Simulation summary

DFT-r2SCAN run on Pt-Be compound Pt4Be [I4/m, no. 87] finished: net spin moment = 0.00 μB/atom
DFT-r2SCAN run on K2PdAs2S5 [Cmcm], (021) surface (remark: perhaps lowered by a distortion) finished: surface energy σ = 0.20 J/m2
DFT-r2SCAN run on ruthenium osmium phosphide (RuOsP) [Pnma, no. 62] finished: net spin moment = 0.00 μB/atom
DFT-HSE06 run on sodium gold zirconium oxide (NaAu3Zr2O6) [C2/m, no. 12] finished: computed band gap = 2.96 eV
DFT-HSE06 run on Li2Cu2SiTe3Se [Pnma, no. 62] finished: computed band gap = 1.66 eV
DFT-r2SCAN run on Rb4TiO4 [C2/c], (010) surface finished: surface energy σ = 0.39 J/m2
r2SCANh run on zinc molybdenum nitride (ZnMoN2) [P6_3mc, no. 186] finished: net spin moment = 0.00 μB/atom
DFT-r2SCAN run on scandium titanium niobium oxide (Sc6TiNb5O24) [P-1, no. 2] finished: computed band gap = 0.70 eV
DFT-r2SCAN run on SrBe4O5 [P21/c] finished: net spin moment = 0.00 μB/atom
DFT-r2SCAN run on Co-Ni-Pt compound CoNi3Pt2 [P-1, no. 2] finished: density = 13.86 g/cc, E_compound − E_competing phases = 49 meV atom⁻¹, cohesive energy per atom = 5.07 eV/atom, density of states at the Fermi level = 0.78 per eV per atom
DFT-HSE06 run on YNHCl [R-3m, no. 166] finished: computed direct gap Eg^dir = 4.21 eV
r2SCAN+rVV10 run on CaY7Si8Te24 [R3, no. 146] finished: rigidity modulus = 14 GPa, tensile modulus = 35 GPa
DFT-r2SCAN run on calcium niobium carbide (CaNb2C3) [C2/m, no. 12] finished: V/N = 12.4 Å3/atom
r2SCAN+rVV10 run on Os5Ga2Si6 [I4122], (105) surface (remark: perhaps lowered by a distortion) finished: surface energy σ = 2.23 J/m2
a learned potential, on a structure that the potential relaxed and DFT didn't run on Zr2PTe2 [P-3c1, no. 165] finished: MLIP-relaxed volume (no DFT relaxation) = 25.35 Å3/atom, energy of formation ΔEf from a machine-learned interatomic potential at the geometry optimized with that potential rather than DFT = -1.238 eV/atom, ΔE_MLIP vs. competing phases (MLIP-relaxed, not DFT-relaxed) = 16 meV atom⁻¹
the study of a defect (r2SCAN+rVV10, against HSE06's band edges, with one trapped carrier's self-interaction removed) run on CaHgO2 [R-3m], Na on Ca's site finished: E_f(defect) at EF = (EV + EC)/2 for the most favorable chemical potentials = 0.77 eV
r2SCAN+rVV10 run on lithium gold fluoride (LiAuF6) [R-3, no. 148] finished: V/N = 11.6 Å3/atom
DFT-r2SCAN run on scandium technetium germanide (Sc2Tc3Ge) [P6_3/mmc, no. 194] finished: net spin moment = 0.00 μB/atom
DFT-r2SCAN run on calcium ruthenium niobium oxide (Ca2RuNbO6) [P2_1/c, no. 14] finished: rigidity modulus = 84 GPa, tensile modulus = 219 GPa
DFT-r2SCAN run on Hf3AsN3 [P-31m], (0001) surface finished: E_vac − EF = 5.54 eV
DFT-r2SCAN run on BiSbO3 [Pna2_1, no. 33] (remark: with spin-orbit coupling) finished: E_compound − E_competing phases = 43 meV atom⁻¹
r2SCAN+D4 run on Y8Rh5O8(OH)4Se4S4 [P2/m, no. 10] finished: ΔEf = -2.30 eV/atom
RPA on RPBE's orbitals, for r2SCAN's lowest face run on Co-Ga-Sn compound CoGaSn [F-43m, no. 216] finished: γ_RPA = 1.23 J/m2
DFT-PBEsol run on titanium indium boride (Ti7In2B12) [Immm, no. 71] finished: ΔEf = -0.94 eV/atom
DFT-r2SCAN run on Sc7Ga(AsO4)8 [P-4m2, no. 115], (110) face finished: surface energy σ = 0.90 J/m2
DFT-r2SCAN run on titanium osmium germanide (Ti3Os5Ge2) [R-3m, no. 166] finished: ΔEf = -0.52 eV/atom
DFT-r2SCAN run on Ni2ZnGe3 [R3m] finished: V/N = 14.8 Å3/atom
an estimate of Ce³⁺'s light (r2SCAN+U ΔSCF and a learned potential's force constants) run on La6Sc4GaAl4BO24 [I-4c2, no. 120] finished: predicted Stokes shift ΔS of the Ce³⁺ activator = 0.43 eV, predicted full width at half maximum of each of the two Ce³⁺ emission sub-bands at 300 K = 288 meV
r2SCAN+rVV10 run on In2SnBi [P4mm], (100) surface finished: E_vac − EF = 4.05 eV
DFT-r2SCAN run on iridium tungsten oxide (IrWO6) [P2_1/c, no. 14] finished: maximum atomic magnetic moment μ_max = 0.62 Bohr magnetons, magnetization = 0.00 T, magnitude of the spin polarisation P at the Fermi energy = 0.00 %, ferromagnetic stabilization energy relative to the lowest competing magnetic order = -84 meV per magnetic atom
DFT-r2SCAN run on Pt7Sn3 [C2/m], (310) surface (remark: perhaps lowered by a distortion) finished: surface energy σ = 1.18 J/m2
DFT-HSE06 run on Ti2Ru4SnGe [P4/mmm] finished: computed band gap = 0.73 eV